First-principles data

wurtzite-type Al0.75Y0.25N(0001) capacitor with N-terminated NbN(111) electrodes at zero bias, film thickness 8 cation planes, less abundant cation ordered in zigzag chains, rock-salt-structured NbN strained in-plane to match the film, atomically sharp interfaces, single-domain state by RPBE on r2SCAN+rVV10 geometries (remark: not checked against measurements; the electrode is strained by up to 7.4%; an electrode reconstructed) => out-of-plane electric field in the film (negative if it opposes the polarization) -1.6 MV/cm
Pt(001)/P4mm-BaTiO3(001)/Pt(001) junction in short circuit, 9 cation planes thick, ending in TiO2, fcc Pt strained to fit the film, abrupt single-domain model, polarity named as it started by TASK on r2SCAN+rVV10 geometries (remark: not checked against measurements; the film is so thin that its interfaces distort its middle; the film lost most of its polarization as it relaxed; carriers spilled into the film in r2SCAN+rVV10, so barriers and fields reflect a pinned band edge, not the interface) => out-of-plane electric field in the film (negative if it opposes the polarization) -0.4 MV/cm
wurtzite-type ZnO(0001) capacitor with Ta-terminated TaN(111) electrodes at zero bias, monodomain film 8 cation layers thick, rock-salt-type TaN strained into registry with it by RPBE on r2SCAN+rVV10 geometries (remark: not checked against measurements; an interface reacted; sensitive to the k-mesh; carriers spilled into the film in r2SCAN+rVV10, so barriers and fields reflect a pinned band edge, not the interface) => out-of-plane electric field in the film (negative if it opposes the polarization) -0.1 MV/cm
parallel-plate capacitor of wurtzite-type AlN(0001) with both Cu(001) plates grounded, ferroelectric: 8 cation layers, single domain, electrodes: FCC Cu strained to the ferroelectric, interfaces: abrupt by r2SCAN+rVV10 (remark: not checked against measurements; the electrode is strained by up to 6.4%) => out-of-plane electric field in the film (negative if it opposes the polarization) -5.0 MV/cm
P4mm KNbO3(001) ferroelectric capacitor with SrO-terminated SrMoO3(001) top and bottom electrodes in short circuit, 17 cation-containing layers, NbO2 facing the electrodes, cubic SrMoO3 perovskite strained into registry with the film, atomically abrupt, monodomain by TASK on r2SCAN+rVV10 geometries (remark: not checked against measurements; sensitive to the k-mesh; carriers spilled into the film in r2SCAN+rVV10, so barriers and fields reflect a pinned band edge, not the interface; rough, as the potential in the film isn't linear) => out-of-plane electric field in the film (negative if it opposes the polarization) 0.0 MV/cm
shorted capacitor of wurtzite Al0.67Sc0.33N (0001) on Ti-ended TiN(111) and under Al(111), 8 cation planes thick, ordered alloy with zigzag chains of the rarer cation, rock-salt TiN and fcc Al strained to fit the film, abrupt single-domain model, polarized toward the top interface by LDA on r2SCAN+rVV10 geometries (remark: not checked against measurements; the bottom electrode is strained by up to 5.6%) => out-of-plane electric field in the film (negative if it opposes the polarization) 1.9 MV/cm
P4mm KNbO3(001) ferroelectric capacitor with SrO-terminated SrNbO3(001) top and bottom electrodes in short circuit, 17 cation-containing layers, NbO2 facing the electrodes, cubic SrNbO3 perovskite strained into registry with the film, atomically abrupt, monodomain by TASK on r2SCAN+rVV10 geometries (remark: not checked against measurements; sensitive to the k-mesh; carriers spilled into the film in r2SCAN+rVV10, so barriers and fields reflect a pinned band edge, not the interface; rough, as the potential in the film isn't linear) => out-of-plane electric field in the film (negative if it opposes the polarization) 0.3 MV/cm
wurtzite-type AlN(0001) capacitor with N-terminated VN(111) electrodes at zero bias, monodomain ferroelectric 8 cation layers thick, rocksalt-structured VN strained to be commensurate with it, sharp interfaces by RPBE on r2SCAN+rVV10 geometries (remark: not checked against measurements; the electrode is strained by up to 5.6%; an electrode reconstructed) => out-of-plane electric field in the film (negative if it opposes the polarization) 2.7 MV/cm
capacitor stack at 0 V (film: wurtzite GaN (0001), both electrodes: Co (0001)), 8 cation planes thick, hcp Co strained to fit the film, abrupt single-domain model by r2SCAN+rVV10 (remark: not checked against measurements; an electrode reconstructed) => out-of-plane electric field in the film (negative if it opposes the polarization) 3.2 MV/cm
a shorted capacitor of wurtzite AlN (0001) between Ti-ended TiN(111) electrodes, 12 cation planes thick, rock-salt TiN strained to fit the film, abrupt single-domain model by r2SCAN+rVV10 (remark: not checked against measurements; sensitive to spin) => out-of-plane electric field in the film (negative if it opposes the polarization) 1.4 MV/cm
ferroelectric o-phase (Pca21) Hf0.5Zr0.5O2 (001) layer between two grounded Ti-terminated TiN (111) contacts, tFE = 6 cation layers, ordered cations, B1-TiN strained to the FE lattice, abrupt monodomain model, P vs. cubic fluorite by RPBE on r2SCAN+rVV10 geometries (remark: not checked against measurements; the film is so thin that its interfaces distort its middle; the film became distorted at an interface) => out-of-plane electric field in the film (negative if it opposes the polarization) -2.5 MV/cm
wurtzite-type AlN(0001) capacitor with Co-terminated CoAl(001) electrodes at zero bias, ferroelectric: 8 cation layers, single domain, electrodes: CsCl-type CoAl strained to the ferroelectric, interfaces: abrupt by LDA on r2SCAN+rVV10 geometries (remark: not checked against measurements) => out-of-plane electric field in the film (negative if it opposes the polarization) -3.0 MV/cm
zero-bias MIM junction of FE Hf0.5Zr0.5O2(001) (Pca2_1) with W(110) on both sides, 8 cation planes thick, ordered alloy, bcc W strained to fit the film, abrupt single-domain model, polarization counted from cubic fluorite, with 1 O removed for each outermost cation at its top interface, polarized away from the top interface by TASK on r2SCAN+rVV10 geometries (remark: not checked against measurements) => out-of-plane electric field in the film (negative if it opposes the polarization) 2.7 MV/cm
shorted Hf0.5Zr0.5O2-based FeCAP (Pca21 phase, (001) orientation) with Ni(001) electrodes, 8-cation-plane slab with ordered cations, fcc Ni epitaxially strained to the slab, atomically abrupt contacts, no domain walls, zero of polarization at cubic fluorite by LDA on r2SCAN+rVV10 geometries (remark: not checked against measurements) => out-of-plane electric field in the film (negative if it opposes the polarization) 0.9 MV/cm
a shorted capacitor of wurtzite Al0.75Sc0.25N (0001) between W(110) electrodes, 8 cation planes thick, ordered alloy with zigzag chains of the rarer cation, bcc W strained to fit the film, abrupt single-domain model by TASK on r2SCAN+rVV10 geometries (remark: not checked against measurements; the electrode is strained by up to 6.7%) => out-of-plane electric field in the film (negative if it opposes the polarization) 5.4 MV/cm
a shorted capacitor of polar (Pca21) ZrO2 (111) between Ru(0001) electrodes, 6 cation planes thick, hcp Ru strained to fit the film, abrupt single-domain model, polarization counted from cubic fluorite by LDA on r2SCAN+rVV10 geometries (remark: not checked against measurements) => out-of-plane electric field in the film (negative if it opposes the polarization) 1.3 MV/cm
ferroelectric o-phase (Pca21) HfO2 (001) layer between two grounded V-terminated VN (111) contacts, 8-cation-layer film, NaCl-type VN coherently strained to it, single domain, atomically abrupt interfaces, cubic fluorite as the polarization reference by RPBE on r2SCAN+rVV10 geometries (remark: not checked against measurements) => out-of-plane electric field in the film (negative if it opposes the polarization) 1.8 MV/cm
parallel-plate capacitor of wurtzite-type AlN(0001) with both Al(111) plates grounded, ferroelectric: 6 cation layers, single domain, electrodes: FCC Al strained to the ferroelectric, interfaces: abrupt by TASK on r2SCAN+rVV10 geometries (remark: not checked against measurements; the film is so thin that its interfaces distort its middle; an electrode reconstructed) => out-of-plane electric field in the film (negative if it opposes the polarization) 1.2 MV/cm
P4mm BaTiO3(001) ferroelectric capacitor with SrO-terminated SrRuO3(001) top and bottom electrodes in short circuit, 17 cation planes thick, ending in TiO2, cubic perovskite SrRuO3 strained to fit the film, abrupt single-domain model, with Zr in place of all the outermost cations at its top interface, polarized away from the top interface by TASK on r2SCAN+rVV10 geometries (remark: not checked against measurements; a band edge is near the Fermi level in r2SCAN+rVV10, so carriers may spill into the film) => out-of-plane electric field in the film (negative if it opposes the polarization) -2.2 MV/cm
a shorted capacitor of polar (Pca21) ZrO2 (001) between Mo(110) electrodes, 8 cation planes thick, bcc Mo strained to fit the film, abrupt single-domain model, polarization counted from cubic fluorite by RPBE on r2SCAN+rVV10 geometries (remark: not checked against measurements) => out-of-plane electric field in the film (negative if it opposes the polarization) -1.1 MV/cm
wurtzite-type Zn0.67Mg0.33O(0001) capacitor with N-terminated NbN(111) electrodes at zero bias, film thickness 8 cation planes, less abundant cation ordered in zigzag chains, rock-salt-structured NbN strained in-plane to match the film, atomically sharp interfaces, single-domain state by LDA on r2SCAN+rVV10 geometries (remark: not checked against measurements; an electrode reconstructed; a band edge is near the Fermi level in r2SCAN+rVV10, so carriers may spill into the film) => out-of-plane electric field in the film (negative if it opposes the polarization) 0.9 MV/cm
zero-bias MIM junction of FE Hf0.5Zr0.5O2(111) (Pca2_1) with Ru(0001) on both sides, 6 cation planes thick, ordered alloy, hcp Ru strained to fit the film, abrupt single-domain model, polarization counted from cubic fluorite, with Y in place of all the outermost cations and 1/2 O removed for each outermost cation at its top interface, polarized toward the top interface by RPBE on r2SCAN+rVV10 geometries (remark: not checked against measurements) => out-of-plane electric field in the film (negative if it opposes the polarization) 1.9 MV/cm
monoclinic P21/c HfO2 (001) film sandwiched between short-circuited W(110) electrodes, 8 cation planes thick, clamped to the polar phase's lattice, twofold axis a along the polar phase's long axis, bcc W strained to fit the film, abrupt single-domain model by LDA on r2SCAN+rVV10 geometries (remark: not checked against measurements) => out-of-plane electric field in the film (magnitude) 0.1 MV/cm
a shorted capacitor of tetragonal (P4mm) KNbO3 (001) between Rh(001) electrodes, 17 cation planes thick, ending in KO, fcc Rh strained to fit the film, abrupt single-domain model by LDA on r2SCAN+rVV10 geometries (remark: not checked against measurements; a band edge is near the Fermi level in r2SCAN+rVV10, so carriers may spill into the film) => out-of-plane electric field in the film (negative if it opposes the polarization) -1.8 MV/cm